According to PBEsol, HgLaNaBr6 [P312] (pressure: 1 GPa) (remark: without LO-TO splitting) has a highest zone-center phonon of 169 cm⁻¹.

According to PBEsol, LaIrGe [P4/nmm] (remark: without LO-TO splitting) has a highest zone-center phonon of 219 cm⁻¹.

According to PET-OMAD-S (machine-learned potential), AlGa3N2P2 [Cmm2] (remark: without LO-TO splitting) has a highest zone-center phonon of 549 cm⁻¹.

According to PBEsol, L12 Fe3Pt [Pm-3m] (+3% biaxial strain in the (111) plane, other dimensions held) (remark: without LO-TO splitting) has a highest zone-center phonon of 264 cm⁻¹.